First-principles data

With r²SCAN ΔSCF on HSE06+D3(BJ) geometries, we obtain for a Hf atom (bonded to 7 O at 2.05 to 2.50 Å and 1 Cl at 2.38 Å; bonded to the added Cl; 2.8 Å into the amorphous HfO2 from the interface) at an O dangling bond (backed by one Hf) with Cl in place of the O (charge 0; 1.2 Å into the amorphous HfO2 from the interface) in a stack of 1L WSe2 covered by amorphous HfO2 (remark: atoms' shifts narrowly missed their lab check; one small model of the interface; the frozen core made Hf's shifts 21% too large in test molecules) a ΔEB(Hf 4f) relative to the same atom in the defect-free system of 0.24 eV. With r²SCAN ΔSCF, we obtain for Al on La's site next to Hf on La's site in hexagonal La2O3 [P-3m1] (charge -1, atom: Hf with 5 O at 2.04 to 2.34 Å and 1 Al at 3.14 Å, part of the defect) (remark: such values missed their lab check, which had only other elements; the frozen core may make Hf's shifts 10 to 20% too large) a Hf 4f core-level binding energy shift relative to substitutional Hf on the La site in charge state +1 of -1.37 eV, a Hf 4f BE shift due to initial-state effects, relative to the Hf-on-La defect at q = +1 of -0.66 eV and a final-state screening term in ΔEB(Hf 4f) relative to Hf_La(q = +1) of -0.71 eV. Calculations on a Hf atom (bonded to 6 O at 1.97 to 2.70 Å and 1 N at 2.05 Å; bonded to the added N; 1.3 Å into the orthorhombic Hf0.5Zr0.5O2 from the interface) at an O vacancy with added N (charge -1; 0.3 Å into the orthorhombic Hf0.5Zr0.5O2 from the interface) in a stack of o-Hf0.5Zr0.5O2(100) on a-SiO2 with HSE06 ΔSCF (remark: atoms' shifts narrowly missed their lab check; one small model of the interface; the alloy is an ordered stand-in; the frozen core made Hf's shifts 21% too large in test molecules) yield a Hf 4f core-level binding energy shift, referenced to the mean line inside orthorhombic Hf0.5Zr0.5O2 without the defect of -0.90 eV. Calculations on a Hf atom (bonded to 6 O at 2.05 to 2.30 Å; 2.1 Å from the defect's centre; 4.1 Å into the monoclinic HfO2 from the interface) at an O vacancy (charge 0; 5.9 Å into the monoclinic HfO2 from the interface) in a stack of monoclinic HfO2(001) on amorphous SiO2 with HSE06 ΔSCF (remark: atoms' shifts narrowly missed their lab check; one small model of the interface; the frozen core made Hf's shifts 21% too large in test molecules) yield a Hf 4f BE shift vs. the mean BE inside defect-free m-HfO2 of -0.77 eV. With PBEsol ΔSCF on HSE06 geometries, we obtain for a Hf atom (bonded to 5 O at 1.98 to 2.05 Å; 2.9 Å from the defect's centre; 1.2 Å into the amorphous HfO2 from the interface) at an O vacancy with added 2 H (charge +4; 1.0 Å into the amorphous InGaZn4O7 from the interface) in a stack of amorphous HfO2 on amorphous InGaZn4O7 (remark: atoms' shifts narrowly missed their lab check; one small model of the interface; includes a wider rearrangement of the stack; the passivant doesn't stay bonded at the defect; the frozen core made Hf's shifts 21% too large in test molecules) a ΔEB(Hf 4f) referenced to the average line position inside the a-HfO2 layer without the defect of 0.14 eV, an initial-state Hf 4f CLS vs. the mean line of the defect-free a-HfO2 interior of 0.06 eV and a final-state term in ΔEB(Hf 4f), taking the interior mean of the defect-free amorphous HfO2 as zero of 0.08 eV. With HSE06 ΔSCF on HSE06+D3(BJ) geometries, we obtain for a Hf atom (bonded to 6 O at 1.96 to 2.30 Å; 1.9 Å from the defect's centre; 2.2 Å into the amorphous HfO2 from the interface) at an O vacancy (charge +2; 1.1 Å into the amorphous HfO2 from the interface) in a stack of 1L WS2 covered by amorphous HfO2 (remark: atoms' shifts narrowly missed their lab check; one small model of the interface; atoms move off their sites; the defect has rebonded away from its first site; the frozen core made Hf's shifts 21% too large in test molecules) a ΔEB(Hf 4f) relative to the same atom in the defect-free system of 0.98 eV. With HSE06 ΔSCF on r²SCAN geometries, we obtain for a lanthanum–nitrogen defect pair (La_Zr–N_O) in HfZrO4 [Pc] (polar orthorhombic phase, Hf and Zr in alternate (001) planes, charge +2, on the O site with 2 Hf at 2.04 to 2.13 Å and 1 Zr at 2.17 Å, atom: Hf with 6 O at 2.08 to 2.22 Å and 1 N at 2.28 Å, 2.2 Å from the defect) (remark: such values missed their lab check, which had only other elements; the frozen core may make Hf's shifts 10 to 20% too large) a Hf 4f binding energy shift with respect to the pristine bulk of 0.22 eV. Calculations on a vacancy–lithium defect pair (V_Hf–Li_i) in monoclinic HfO2 [P21/c] (charge -1, atom: Hf with 6 O at 2.04 to 2.21 Å, 3.7 Å from the defect) with PBEsol ΔSCF on r²SCAN geometries (remark: such values missed their lab check, which had only other elements; the frozen core may make Hf's shifts 10 to 20% too large) yield a Hf 4f binding energy shift with respect to the pristine bulk of -0.07 eV.